1. Cs2La2Ti3O10 (C2/c, no. 15): r²SCAN+U+rVV10 calculated density 5.77 g/cm^3, energy above the convex hull of competing phases -22 meV/atom
2. Cs2Ga7Te (R-3m, no. 166): r²SCAN+rVV10 elastic shear modulus 9 GPa, elastic modulus (E) 24 GPa
3. ScInZr2N2 (P63/mmc, no. 194): DFT (r2SCAN) calculated density 6.64 g/cm^3, atomization energy per atom 6.07 eV atom⁻¹, electronic density of states at the Fermi level N(E_F) 0.473 per eV per atom
4. GeSiO4 (P21, no. 4): DFT (r2SCAN) bulk modulus B 18 GPa
5. Bi5Nb3O16 (P2), (001) surface, another cut: DFT (r2SCAN) (remark: may be polar) surface energy γ 1.11 J/m²
6. CuMn2GaO6 (C2/c, no. 15): r²SCAN+U bulk modulus B 97 GPa
7. Cs2Mo3Re3Sb3Se3 (P-6, no. 174): hybrid DFT (HSE06) calculated minimum vertical gap between the valence and conduction bands 0.91 eV
8. GaSi2C4P (I-42m): DFT (r2SCAN) calculated minimum vertical gap between the valence and conduction bands 2.07 eV
9. Mg2RhAgSb2 (P21/m, no. 11): hybrid DFT (HSE06) calculated band gap 0.00 eV
10. Bi5Ir3Mo12O48 (R3): DFT (r2SCAN) net magnetic moment μ 0.00 μB/atom
11. In2VO4(AsO4) (Pmma, no. 51): DFT (r2SCAN) elastic shear modulus 45 GPa, elastic modulus (E) 116 GPa
12. AgZn6Al17O32 (P-42m, no. 111), neutral missing oxygen atom: DFT (r2SCAN) net magnetic moment of the vacancy supercell relative to the pristine supercell 0.00 μ_B
13. HfOSe (P213, no. 198), arsenic dopant on a selenium site: r²SCAN, against HSE06's band edges defect-related photoluminescence (PL) peak energy 2.11 eV, classical carrier capture barrier ΔE_b 2.80 eV
14. Sn3GeO8 (C2/c, no. 15), (130) surface plane: DFT (r2SCAN) surface energy γ 1.52 J/m²
15. CuAl21S32 (P-4m2, no. 115): the study of doping limits (r²SCAN+rVV10, against HSE06's band edges) p-type doping limit relative to the valence band maximum 0.98 eV, n-type pinning energy below the CBM 0.63 eV, lesser of the p-type doping limit above E_V and the n-type doping limit below E_C 0.63 eV
16. Tl2WO6 (P321, no. 150): r²SCAN+U calculated density 9.55 g/cm^3, energy above the convex hull of competing phases 36 meV/atom